Relaxed structures from a DFT study of the Se vacancy at the Zn core of the 30° Shockley partial in ZnSe (F-43m)

They can include metastable forms and reference structures, such as a clean host or a free molecule. Learned potentials proposed many of the starting structures, and made any amorphous part.

The defect in the dipole's cell (Se287Zn288), relaxed in r2SCAN:
575
Lattice="21.4935 -19.6491 0.9503 20.2659 19.6491 -1.1305 0 0 16.0278" pbc="T T T"
Zn 27.244 10.257 -0.518
Se 13.347 12.659 -0.455
Se 27.237 12.685 -0.479
Se 15.692 6.111 -0.387
Se 22.672 6.13 -0.357
Zn 18.004 6.924 -0.354
Zn 24.967 6.97 -0.415
Se 17.987 9.385 -0.386
Se 24.942 9.41 -0.431
Zn 13.326 10.173 -0.45
Zn 20.304 10.207 -0.381
Se 20.311 12.662 -0.356
Zn 15.681 13.461 -0.374
Zn 22.63 13.497 -0.384
Zn 22.74 3.683 -0.274
Se 22.658 15.945 -0.313
Zn 18.067 16.767 -0.268
Se 25.336 -0.409 -0.061
Zn 20.629 0.408 -0.091
Zn 13.695 0.388 -0.036
Zn 27.63 0.435 -0.013
Se 16.17 -3.687 0.146
Zn 18.457 -2.862 0.08
Zn 25.44 -2.863 0.115
Se 30.133 -3.668 0.194
Se 13.921 -6.962 0.335
Zn 30.154 -6.182 0.3
Zn 11.544 -2.863 0.291
Zn 9.29 -6.144 0.548
Zn 32.489 -3.327 0.455
Se 9.271 -3.729 0.619
Se 37.218 -3.715 0.656
Zn 4.719 -2.855 0.753
Se 39.624 -0.419 0.814
Zn 37.343 0.438 0.815
Zn 31.478 0.451 0.837
Se 4.79 -0.405 0.86
Zn 2.524 0.424 0.957
Zn 9.386 0.276 1.052
Se 37.569 2.876 1.085
Zn 5.118 3.669 1.198
Zn 33.014 3.835 1.161
Se 33.07 6.238 1.296
Se 9.816 2.758 1.367
Se 30.818 2.852 1.427
Zn 7.517 6.888 1.396
Se 12.166 6.041 1.529
Zn 28.427 7.022 1.454
Se 28.414 9.447 1.472
Zn 26.086 13.509 1.538
Zn 12.173 3.53 1.586
Zn 26.194 3.712 1.641
Se 26.145 6.151 1.58
Zn 14.479 6.88 1.603
Zn 21.495 6.944 1.644
Se 14.491 9.362 1.56
Se 21.468 9.394 1.621
Zn 16.813 10.181 1.614
Zn 23.777 10.226 1.579
Se 16.832 12.651 1.631
Se 23.772 12.668 1.61
Se 16.962 2.851 1.717
Se 23.922 2.856 1.732
Zn 19.259 3.668 1.736
Se 19.19 6.123 1.655
Zn 19.159 13.475 1.651
Se 19.199 15.935 1.725
Zn 21.532 16.776 1.704
Se 21.818 -0.413 1.925
Se 29.082 -0.337 1.869
Zn 17.155 0.4 1.91
Zn 24.105 0.41 1.901
Se 14.886 -0.423 1.97
Se 24.244 -16.771 2.116
Zn 19.632 -15.94 2.147
Se 19.642 -3.675 2.092
Se 26.673 -3.656 2.126
Zn 14.976 -2.866 2.138
Zn 21.941 -2.863 2.075
Se 19.701 -13.488 2.22
Se 26.657 -13.509 2.226
Zn 22.027 -12.669 2.196
Se 22.045 -10.211 2.213
Zn 24.367 -9.402 2.225
Se 17.391 -6.938 2.231
Se 24.365 -6.936 2.185
Zn 19.696 -6.124 2.178
Zn 26.684 -6.132 2.226
Zn 28.964 -2.773 2.169
Zn 15.125 -12.625 2.306
Se 29.017 -10.267 2.309
Se 15.107 -10.196 2.339
Zn 17.418 -9.379 2.255
Se 31.347 -6.955 2.329
Zn 12.75 -6.13 2.34
Se 12.706 -3.712 2.288
Zn 31.337 -9.456 2.389
Zn 10.46 -9.381 2.489
Se 10.447 -6.96 2.535
Zn 33.677 -6.173 2.486
Se 33.697 -3.635 2.518
Zn 8.13 -2.825 2.633
Se 5.823 -3.711 2.74
Zn 36.081 -2.902 2.652
Zn 40.831 0.423 2.817
Se 36.227 -0.423 2.861
Zn 6.006 0.363 2.87
Se 8.217 -0.465 2.981
Se 1.351 -0.413 2.95
Zn 36.517 3.776 3.105
Se 6.258 2.837 3.202
Se 34.157 3.059 3.228
Zn 31.901 7.041 3.307
Zn 34.228 0.714 3.377
Zn 8.661 3.497 3.384
Zn 29.617 3.77 3.38
Se 8.67 6.028 3.404
Se 29.607 6.194 3.43
Zn 10.987 6.867 3.509
Se 11.002 9.364 3.455
Zn 13.32 10.181 3.547
Zn 27.245 10.256 3.487
Se 13.341 12.672 3.543
Se 27.237 12.684 3.527
Se 13.435 2.799 3.629
Se 27.381 2.863 3.634
Se 15.689 6.105 3.616
Se 22.673 6.131 3.649
Zn 24.968 6.969 3.585
Se 17.986 9.384 3.62
Se 24.942 9.409 3.576
Zn 20.302 10.207 3.626
Zn 15.68 13.462 3.632
Zn 22.629 13.497 3.623
Zn 15.73 3.637 3.694
Zn 22.74 3.684 3.722
Zn 18.001 6.921 3.65
Se 20.308 12.662 3.651
Se 22.656 15.945 3.697
Zn 18.065 16.754 3.737
Zn 27.631 0.424 3.762
Se 20.452 2.856 3.751
Se 11.44 -0.508 3.859
Se 18.341 -0.412 3.93
Se 25.341 -0.414 3.895
Zn 20.625 0.408 3.909
Zn 13.651 0.323 3.976
Se 20.759 -16.776 4.142
Zn 23.101 -15.951 4.122
Se 16.162 -3.679 4.149
Se 23.14 -3.673 4.089
Zn 18.452 -2.859 4.084
Zn 25.448 -2.868 4.102
Se 23.17 -13.491 4.196
Zn 25.505 -12.688 4.223
Zn 18.585 -12.64 4.233
Se 25.528 -10.218 4.233
Zn 20.894 -9.388 4.218
Se 20.873 -6.936 4.184
Se 27.863 -6.946 4.242
Zn 16.215 -6.118 4.235
Zn 23.185 -6.131 4.18
Se 30.192 -3.63 4.207
Se 16.263 -13.446 4.305
Se 18.578 -10.197 4.255
Zn 27.857 -9.429 4.295
Se 13.917 -6.951 4.338
Zn 30.179 -6.133 4.316
Zn 11.561 -2.841 4.329
Zn 13.942 -9.379 4.35
Se 11.627 -10.188 4.479
Zn 9.286 -6.129 4.558
Se 9.269 -3.721 4.617
Zn 32.516 -2.934 4.561
Se 37.208 -3.714 4.658
Zn 4.718 -2.856 4.764
Se 39.689 -0.432 4.827
Se 4.79 -0.406 4.882
Se 32.746 -0.418 4.882
Zn 37.434 0.424 4.899
Zn 2.524 0.423 4.97
Se 37.583 2.871 5.093
Zn 5.105 3.673 5.191
Zn 33.069 3.864 5.284
Se 33.064 6.265 5.311
Zn 30.724 0.718 5.379
Se 9.895 2.765 5.44
Zn 7.509 6.901 5.372
Zn 28.428 7.009 5.445
Se 30.757 3.068 5.452
Se 12.184 6.085 5.533
Se 28.414 9.436 5.473
Zn 26.092 13.514 5.543
Zn 12.205 3.6 5.584
Zn 26.194 3.702 5.626
Se 26.146 6.142 5.579
Zn 14.499 6.901 5.605
Se 14.495 9.379 5.56
Se 21.469 9.396 5.628
Zn 16.816 10.188 5.619
Zn 23.779 10.23 5.585
Se 16.831 12.656 5.637
Se 23.776 12.674 5.618
Se 16.957 2.851 5.719
Se 23.923 2.853 5.729
Zn 19.255 3.668 5.739
Se 19.189 6.124 5.662
Zn 21.495 6.945 5.65
Zn 19.158 13.475 5.66
Se 19.192 15.933 5.736
Zn 21.525 16.773 5.713
Zn 10.269 0.276 5.77
Se 21.824 -0.413 5.918
Se 28.725 -0.414 5.905
Zn 17.155 0.402 5.92
Zn 24.114 0.41 5.875
Se 14.888 -0.427 5.986
Se 24.236 -16.771 6.124
Se 19.64 -3.675 6.095
Se 26.648 -3.676 6.135
Zn 21.939 -2.864 6.076
Zn 19.648 -15.94 6.16
Se 19.706 -13.49 6.23
Se 26.653 -13.506 6.227
Zn 22.032 -12.671 6.206
Se 22.046 -10.214 6.222
Zn 24.368 -9.409 6.234
Se 17.39 -6.936 6.236
Se 24.359 -6.945 6.193
Zn 19.696 -6.123 6.183
Zn 26.677 -6.15 6.235
Zn 14.985 -2.866 6.156
Zn 28.969 -2.893 6.179
Zn 15.129 -12.615 6.323
Se 29.014 -10.26 6.307
Se 15.108 -10.188 6.347
Zn 17.421 -9.376 6.263
Se 31.349 -6.962 6.336
Se 12.717 -3.726 6.306
Zn 31.336 -9.457 6.395
Zn 12.752 -6.144 6.356
Zn 10.458 -9.384 6.498
Se 10.445 -6.964 6.539
Zn 33.678 -6.184 6.503
Se 33.723 -3.696 6.554
Se 5.837 -3.701 6.749
Zn 8.16 -2.857 6.653
Zn 36.078 -2.896 6.675
Se 8.205 -0.438 6.91
Se 36.22 -0.428 6.872
Zn 5.968 0.435 6.883
Zn 40.846 0.419 6.852
Se 1.358 -0.417 6.966
Zn 33.975 0.47 6.955
Zn 36.475 3.724 7.111
Se 6.266 2.878 7.2
Se 34.147 2.897 7.226
Zn 31.904 7.051 7.335
Zn 8.667 3.613 7.371
Se 8.662 6.096 7.398
Zn 29.553 3.835 7.476
Se 29.591 6.241 7.459
Zn 10.997 6.874 7.524
Se 11.005 9.367 7.464
Zn 27.246 10.252 7.489
Se 27.238 12.681 7.532
Se 13.447 2.828 7.634
Se 15.692 6.111 7.622
Zn 24.97 6.965 7.588
Se 17.986 9.387 7.628
Se 24.944 9.405 7.579
Zn 13.325 10.173 7.56
Zn 20.302 10.208 7.634
Se 13.348 12.653 7.556
Zn 15.678 13.461 7.644
Zn 22.628 13.496 7.631
Se 27.34 2.884 7.66
Zn 15.752 3.646 7.707
Zn 22.741 3.68 7.725
Se 22.675 6.127 7.653
Zn 18.004 6.925 7.66
Se 20.307 12.663 7.661
Se 22.652 15.945 7.706
Se 20.452 2.854 7.754
Zn 18.06 16.756 7.752
Se 11.449 -0.463 7.939
Se 18.348 -0.414 7.934
Se 25.256 -0.428 7.922
Zn 20.631 0.407 7.908
Zn 27.499 0.459 7.879
Zn 13.695 0.387 7.978
Zn 23.102 -15.953 8.137
Se 23.122 -3.684 8.096
Zn 18.456 -2.861 8.091
Zn 25.428 -2.884 8.113
Se 20.761 -16.778 8.159
Se 23.172 -13.494 8.207
Zn 18.567 -12.661 8.241
Zn 25.509 -12.695 8.234
Se 25.528 -10.225 8.242
Zn 20.883 -9.399 8.224
Se 20.863 -6.946 8.191
Zn 16.218 -6.124 8.243
Zn 23.174 -6.142 8.186
Se 16.169 -3.686 8.159
Se 30.2 -3.64 8.223
Se 16.246 -13.486 8.309
Se 18.568 -10.214 8.261
Zn 27.86 -9.444 8.306
Se 27.861 -6.958 8.251
Zn 30.18 -6.144 8.322
Zn 11.544 -2.863 8.305
Zn 13.944 -9.384 8.364
Se 13.921 -6.958 8.351
Se 11.625 -10.181 8.494
Zn 9.29 -6.145 8.563
Se 9.27 -3.73 8.633
Zn 32.543 -2.923 8.567
Se 37.213 -3.72 8.676
Zn 4.715 -2.857 8.769
Se 39.667 -0.431 8.84
Se 4.785 -0.407 8.88
Se 32.759 -0.432 8.899
Zn 37.396 0.417 8.909
Zn 2.517 0.421 8.989
Zn 9.385 0.275 9.067
Se 37.568 2.862 9.104
Zn 5.113 3.665 9.215
Zn 33.074 3.798 9.258
Se 33.065 6.212 9.308
Zn 30.731 0.67 9.417
Se 9.815 2.756 9.38
Zn 7.513 6.882 9.411
Se 30.748 3.032 9.463
Se 12.165 6.037 9.541
Zn 28.415 7.033 9.479
Se 28.409 9.455 9.489
Zn 12.172 3.527 9.599
Se 26.137 6.154 9.596
Zn 14.48 6.873 9.614
Se 14.493 9.353 9.567
Se 21.469 9.39 9.634
Zn 16.81 10.183 9.629
Zn 23.779 10.221 9.592
Se 23.772 12.664 9.623
Zn 26.086 13.504 9.551
Se 16.965 2.85 9.73
Se 23.907 2.853 9.745
Zn 19.263 3.664 9.75
Zn 26.169 3.719 9.664
Se 19.193 6.12 9.668
Zn 21.499 6.939 9.658
Se 16.828 12.653 9.651
Zn 19.154 13.477 9.67
Zn 21.523 16.775 9.724
Se 19.19 15.936 9.752
Se 21.794 -0.422 9.936
Se 28.699 -0.417 9.921
Zn 17.16 0.399 9.924
Zn 24.072 0.41 9.912
Se 14.889 -0.423 9.983
Se 24.238 -16.774 10.137
Se 19.632 -3.683 10.105
Se 26.63 -3.686 10.141
Zn 21.93 -2.872 10.086
Zn 19.63 -15.949 10.172
Se 19.697 -13.498 10.237
Se 26.653 -13.513 10.242
Zn 22.022 -12.678 10.212
Se 22.038 -10.22 10.228
Zn 24.36 -9.416 10.239
Se 24.35 -6.952 10.199
Se 17.385 -6.947 10.246
Zn 26.669 -6.16 10.236
Zn 19.689 -6.131 10.192
Zn 14.977 -2.866 10.153
Zn 28.945 -2.9 10.171
Zn 15.121 -12.641 10.329
Se 29.013 -10.275 10.323
Zn 17.414 -9.388 10.271
Se 31.347 -6.974 10.343
Se 12.706 -3.712 10.303
Se 15.104 -10.21 10.354
Zn 31.333 -9.465 10.402
Zn 12.75 -6.13 10.357
Zn 10.459 -9.38 10.515
Zn 33.677 -6.195 10.505
Se 10.446 -6.959 10.553
Se 33.72 -3.715 10.568
Zn 8.129 -2.826 10.647
Zn 36.069 -2.905 10.688
Se 5.823 -3.715 10.753
Se 36.208 -0.443 10.892
Zn 6.005 0.36 10.886
Zn 40.801 0.409 10.88
Se 8.217 -0.466 10.996
Se 1.332 -0.415 10.983
Zn 33.968 0.453 10.956
Zn 36.457 3.705 11.126
Se 6.256 2.833 11.217
Se 34.134 2.879 11.235
Zn 31.914 7.018 11.337
Zn 8.66 3.493 11.398
Se 8.668 6.022 11.417
Zn 29.558 3.822 11.491
Se 29.593 6.229 11.468
Zn 10.985 6.858 11.523
Se 11.001 9.352 11.468
Zn 27.243 10.255 11.509
Se 27.237 12.683 11.542
Se 13.437 2.797 11.642
Se 15.69 6.103 11.629
Zn 24.967 6.966 11.61
Se 17.986 9.381 11.633
Se 24.941 9.406 11.592
Zn 13.326 10.152 11.562
Zn 20.303 10.205 11.639
Se 13.356 12.63 11.551
Zn 22.63 13.494 11.636
Se 27.338 2.883 11.673
Zn 15.732 3.635 11.708
Se 22.673 6.126 11.666
Zn 18.002 6.919 11.663
Se 20.309 12.66 11.665
Zn 15.677 13.468 11.656
Se 22.657 15.943 11.711
Se 20.453 2.852 11.77
Zn 22.741 3.679 11.75
Zn 18.048 16.767 11.762
Se 11.442 -0.509 11.872
Se 18.342 -0.415 11.948
Se 25.248 -0.431 11.937
Zn 20.628 0.404 11.935
Zn 27.489 0.459 11.906
Zn 13.653 0.322 11.99
Zn 23.089 -15.96 12.143
Se 23.116 -3.689 12.104
Zn 18.45 -2.863 12.101
Zn 25.421 -2.888 12.125
Se 20.746 -16.786 12.171
Se 23.161 -13.499 12.213
Zn 18.558 -12.669 12.249
Zn 25.497 -12.697 12.238
Se 25.52 -10.228 12.248
Zn 20.878 -9.405 12.232
Se 20.858 -6.952 12.198
Zn 23.169 -6.146 12.194
Se 16.16 -3.684 12.164
Se 30.178 -3.66 12.211
Se 16.24 -13.5 12.319
Se 18.564 -10.222 12.269
Zn 27.85 -9.442 12.308
Se 27.852 -6.961 12.255
Zn 30.172 -6.159 12.323
Zn 16.213 -6.123 12.25
Zn 11.562 -2.841 12.344
Zn 13.941 -9.388 12.366
Se 13.916 -6.959 12.353
Se 11.628 -10.206 12.496
Zn 32.5 -2.899 12.534
Zn 9.285 -6.128 12.575
Se 9.269 -3.721 12.631
Se 37.201 -3.711 12.7
Zn 4.718 -2.858 12.777
Se 32.749 -0.456 12.905
Se 4.787 -0.409 12.898
Se 39.585 -0.42 12.872
Zn 2.52 0.419 12.989
Zn 37.27 0.401 12.984
Se 37.545 2.849 13.128
Zn 5.103 3.67 13.205
Zn 33.079 3.759 13.287
Se 33.066 6.187 13.319
Zn 30.737 0.647 13.428
Zn 7.507 6.894 13.386
Se 9.896 2.764 13.453
Se 30.748 3.015 13.47
Se 12.184 6.083 13.548
Zn 28.425 7.014 13.497
Se 28.412 9.44 13.498
Zn 12.206 3.599 13.597
Se 26.143 6.146 13.609
Zn 14.501 6.895 13.622
Se 14.497 9.371 13.582
Se 21.469 9.394 13.641
Zn 16.818 10.185 13.633
Zn 23.778 10.229 13.601
Se 23.777 12.672 13.631
Zn 26.092 13.514 13.558
Se 16.957 2.85 13.735
Zn 26.192 3.708 13.696
Se 19.189 6.122 13.676
Zn 21.494 6.943 13.666
Se 16.835 12.653 13.654
Zn 19.16 13.477 13.674
Se 19.195 15.935 13.749
Zn 21.527 16.775 13.725
Zn 10.272 0.276 13.783
Se 23.922 2.852 13.763
Zn 19.256 3.666 13.757
Se 28.694 -0.419 13.928
Zn 17.156 0.401 13.937
Se 14.889 -0.428 14.001
Se 21.821 -0.416 13.954
Zn 24.112 0.41 13.952
Se 24.235 -16.775 14.14
Se 19.637 -3.68 14.112
Zn 21.936 -2.867 14.099
Zn 28.933 -2.89 14.143
Zn 19.611 -15.957 14.182
Se 19.689 -13.504 14.245
Se 26.65 -13.51 14.242
Zn 22.016 -12.682 14.22
Se 22.035 -10.224 14.236
Zn 24.357 -9.419 14.247
Se 24.346 -6.955 14.206
Zn 26.663 -6.162 14.242
Zn 19.69 -6.129 14.199
Se 26.625 -3.689 14.15
Zn 14.985 -2.867 14.171
Zn 15.112 -12.644 14.331
Se 29.01 -10.269 14.321
Zn 17.411 -9.389 14.276
Se 31.344 -6.979 14.348
Se 17.386 -6.947 14.25
Se 12.717 -3.727 14.32
Se 15.101 -10.212 14.358
Zn 31.334 -9.473 14.406
Zn 12.752 -6.146 14.369
Zn 10.459 -9.389 14.511
Zn 33.687 -6.234 14.49
Se 33.742 -3.744 14.507
Se 10.446 -6.968 14.553
Zn 8.161 -2.856 14.666
Zn 36.077 -2.841 14.709
Se 5.839 -3.701 14.761
Se 8.208 -0.437 14.921
Zn 5.973 0.436 14.892
Zn 40.817 0.412 14.853
Se 1.338 -0.416 14.978
Se 35.956 -0.396 14.968
Zn 36.425 3.712 15.133
Se 6.269 2.878 15.213
Zn 33.515 0.347 15.31
Se 34.124 2.829 15.267
Zn 31.911 7.031 15.33
Zn 8.669 3.614 15.385
Se 8.663 6.097 15.412
Zn 29.618 3.783 15.548
Se 29.608 6.203 15.48
Zn 10.999 6.875 15.538
Se 11.005 9.369 15.48
Se 13.447 2.828 15.648
Se 27.378 2.864 15.691
Zn 15.751 3.647 15.722
Se 20.451 2.856 15.774
Se 11.45 -0.463 15.952
Se 18.347 -0.414 15.953
Zn 23.096 -15.954 16.147
Se 23.134 -3.676 16.113
Se 20.756 -16.783 16.169
Se 23.167 -13.495 16.218
Zn 25.504 -12.699 16.247
Zn 20.88 -9.398 16.239
Se 20.866 -6.944 16.206
Zn 23.177 -6.135 16.203
Se 16.235 -13.494 16.324
Zn 18.555 -12.666 16.254
Se 18.565 -10.217 16.275
Se 25.521 -10.229 16.256
Zn 27.853 -9.456 16.319
Se 27.843 -6.971 16.262
Zn 16.217 -6.125 16.256
Zn 13.943 -9.389 16.371
Se 11.628 -10.195 16.498
